Task: estimate the PBEsol result for the band of the bend of CH bonded to two C and Ru (the 2nd highest in wavenumber of 5 such; one mode per cell) at the reacting site before the step O-Ru(C5H5)* + H2O + H2O → O-Ru(OH)* + CpH + H2O (earlier: RuCp2 binds at O-H and loses Cp as CpH) on hydroxylated α-cristobalite SiO$_{2}$(101) (single silanols, 4.9 OH/nm²) (simulation cell of 1.6 nm²) (remark: such values missed their lab check in r2SCAN+rVV10).
Answer: harmonic normal-mode frequency 1212 cm⁻¹

Q: What does PBEsol give for the band of the symmetric Ge-H stretch of GeH2 bonded to Ge and Si (one mode per cell) at the reacting site after the step Ge2H6(g) → Ge2H5* + H* (at the two atoms of one dimer (bare Si and bare Si)) on Si(001)-2×1 with all other surface sites capped by H (simulation cell of 2.4 nm²) (remark: the product may have lower forms)?
A: The harmonic normal-mode frequency is 2032 cm⁻¹.